DD-PBE0 on HSE06 geometries gives the complex formed by a sulfur dopant on a carbon site and a vanadium dopant on a silicon site in 4H-silicon carbide (4H polytype, charge +2, spin 1/2, on the quasi-cubic site of C and the quasi-cubic site of Si, about Cs symmetry) a net spin magnetization summed over all C sites of 0.01 electrons, a net spin magnetization summed over all S sites of 0.01 electrons, a net spin magnetization summed over all Si sites of 0.05 electrons and a net spin magnetization summed over all V sites of 0.93 electrons.
DFT-HSE06 gives a niobium substitutional (Nb(C)) in diamond (carbon) (charge 0, spin 1/2, about D2d symmetry) a net spin magnetization summed over all C sites of 0.32 electrons and a net spin magnetization summed over all Nb sites of 0.67 electrons.